{"compound": "RbNaLi6Si2O8", "space_group": "C2/m", "system": "(20-3) surface, ending in Li (out of Li2Si) over Rb0.5O2 (out of RbNaLi2O6), O, LiSi (out of Li2Si), Li (out of Li2Si), Rb0.5NaLi2O4 (out of RbNaLi2O6), O, LiSi (out of Li2Si) and Li2Si, from the bulk band edges", "method": "r2SCAN meta-GGA", "ionization energy [eV]": 5.04}
{"compound": "fluorite-type calcium fluoride", "space_group": "Fm-3m, cubic", "system": "platinum diffusing interstitially, q=0", "method": "HSE06 hybrid DFT", "migration barrier (in all three dimensions) [eV]": 0.83}
{"compound": "PrAg2Ge2", "space_group": "I4/mmm, tetragonal", "system": "neutral V_Ge center, Ge-rich", "method": "r2SCAN meta-GGA", "formation energy [eV]": 1.27}
{"compound": "K2Sn(NH2)6", "space_group": "R-3, rhombohedral", "system": "Al_Sn center, chemical potential limit: equilibrium with host decomposition phases", "method": "r2SCAN with HSE06 band edges", "formation energy with Fermi level at valence band top (charge +1) [eV]": 0.48, "formation energy with Fermi level at valence band top (charge 0) [eV]": 1.85, "formation energy with Fermi level at valence band top (charge -1) [eV]": 4.27}
{"compound": "CoNb3S6", "space_group": "P6322, hexagonal", "method": "r2SCAN meta-GGA", "magnetic moment [μB per atom]": 0.00}
{"compound": "Sc6GeS5", "space_group": "C2/m", "system": "(10-1) surface, ending in Sc6GeS5 over Sc6GeS5", "method": "r2SCAN meta-GGA", "work function [eV]": 2.99}
{"compound": "Li2GeF6", "space_group": "P42/mnm", "system": "interstitial H, in the growth that favours it most", "method": "r2SCAN with HSE06 band edges", "formation energy with Fermi level at valence band top (charge +1) [eV]": -3.17, "formation energy with Fermi level at valence band top (charge 0) [eV]": 3.21, "formation energy with Fermi level at valence band top (charge -1) [eV]": 9.39}
{"compound": "NaCl-type barium sulfide", "system": "La_Ba center, in the growth limit that most favours this defect", "method": "r2SCAN+rVV10 with HSE06 band edges", "formation energy with Fermi level at valence band top (charge +1) [eV]": -2.74, "formation energy with Fermi level at valence band top (charge 0) [eV]": 0.35}
{"compound": "Sr2MgBiSb", "space_group": "Cmc21, orthorhombic", "system": "V_Bi center", "method": "HSE06 hybrid DFT", "transition level above valence band (+2/+1) [eV]": 0.11, "transition level below conduction band (+2/+1) [eV]": 1.07, "transition level above valence band (+1/0) [eV]": 1.05, "transition level below conduction band (+1/0) [eV]": 0.13}
{"compound": "DyAl3", "space_group": "R-3m", "system": "(10-11) surface, ending in half a plane of DyAl over Dy", "method": "r2SCAN meta-GGA", "work function [eV]": 3.44}
{"compound": "GaN", "space_group": "P63mc", "system": "Al migration by the interstitial mechanism, wurtzite, charge +1", "method": "HSE06 hybrid DFT", "migration barrier (within the (0 0 1) plane) [eV]": 1.44}
{"compound": "Nb2PS10", "space_group": "P21212, orthorhombic", "system": "H_i center, in the growth limit that most favours this defect", "method": "r2SCAN+rVV10 with HSE06 band edges", "remark": "further charges may be stable", "formation energy with Fermi level at valence band top (charge +1) [eV]": 0.89, "formation energy with Fermi level at valence band top (charge -1) [eV]": 1.64}
{"compound": "M-type holmium tantalate", "system": "V_O center, 8f lattice site located at 0.24, 0.47, 0.21", "method": "r2SCAN with HSE06 band edges", "zero phonon line (hole capture at charge +1) [eV]": 3.49, "relaxation energy (hole capture at charge +1) [eV]": 1.41, "mean phonon energy (hole capture at charge +1) [meV]": 44, "lower bound on the Huang Rhys factor (hole capture at charge +1)": 32.0, "classical barrier to nonradiative capture (hole capture at charge +1) [eV]": 0.76, "emission peak if radiative (hole capture at charge +1) [eV]": 2.08}
{"compound": "YAl7N8", "space_group": "Cm", "system": "interstitial N", "method": "r2SCAN with HSE06 band edges", "unpaired electrons (charge +3)": 0.00, "unpaired electrons (charge +2)": 1, "unpaired electrons (charge +1)": 0.00, "unpaired electrons (charge 0)": 1, "unpaired electrons (charge -1)": 0.00, "unpaired electrons (charge -3)": 0.00}
{"compound": "AgZn2AlTe4", "space_group": "I-42m, tetragonal", "system": "Zn_Al center", "method": "r2SCAN+rVV10 with HSE06 band edges", "transition level above valence band (0/-1) [eV]": 0.05, "transition level below conduction band (0/-1) [eV]": 2.03}
{"compound": "La5Ir4Sn10(100) slab", "space_group": "P4/mbm, tetragonal", "system": "outermost layer a half-occupied layer of Sn, subsurface La and, on the other side, outermost layer a half-occupied layer of Sn, subsurface Sn and La", "method": "r2SCAN meta-GGA", "mean surface energy [J/m²]": 1.09, "mean tensile surface stress averaged over directions [N/m]": 1.6}
{"compound": "KLi4NbO5", "space_group": "P-1", "system": "Li on K's site, in the growth that favours it most", "method": "r2SCAN with HSE06 band edges", "remark": "further charges may be stable", "formation energy with Fermi level in mid gap [eV]": 0.43}
{"compound": "SnO2", "system": "O migration by the vacancy mechanism, rutile, charge +2", "method": "HSE06 hybrid DFT", "remark": "not checked against measurements", "migration barrier (one hop, over the second shortest distance, 2.92 Å) [eV]": 1.40}
{"compound": "Ge0.875Pb0.125Se", "space_group": "Pnma, orthorhombic", "system": "random-alloy phase", "method": "HSE06 hybrid DFT", "gaps to the conduction edge at other points (near k = (0, 0.38, 0)) [eV]": 1.49, "gaps to the conduction edge at other points (near k = (0, 0.31, 0.23)) [eV]": 1.58, "gaps to the conduction edge at other points (zone-boundary point k = (0, 0.5, 0)) [eV]": 1.72}
{"compound": "barium zinc tantalate (Ba3ZnTa2O9)", "space_group": "P-3m1, trigonal", "system": "(0001)-oriented surface, outermost layer a half-occupied layer of Zn, subsurface Ba", "method": "r2SCAN meta-GGA", "surface energy [J/m²]": 1.00}
{"compound": "monoclinic hafnium oxide", "space_group": "P21/c, monoclinic", "system": "Na_i center", "method": "HSE06 hybrid DFT", "remark": "further charges may be stable", "zero phonon line (hole capture at charge 0) [eV]": 5.38, "relaxation energy (hole capture at charge 0) [eV]": 0.92, "emission peak if radiative (hole capture at charge 0) [eV]": 4.46, "emission width at 300 K (hole capture at charge 0) [eV]": 0.62}
{"compound": "In3SbTe2", "space_group": "Immm", "system": "(011) surface, ending in In over Te, In and Sb", "method": "r2SCAN+rVV10", "work function [eV]": 4.27}
{"compound": "monoclinic zirconia", "space_group": "P21/c, monoclinic", "system": "(Mg_Zr–Mg_Zr) defect complex", "method": "r2SCAN meta-GGA", "remark": "the host may rearrange around Mg_Zr–Mg_Zr(-1)", "transition level above valence band (-1/-2) [eV]": 0.84}
{"compound": "Ce5Tl3(110) slab", "space_group": "I4/mcm, tetragonal", "system": "outermost layer a half-occupied layer of Ce2Tl2, subsurface 2 Ce", "method": "r2SCAN meta-GGA", "tensile surface stress averaged over directions [N/m]": 0.7}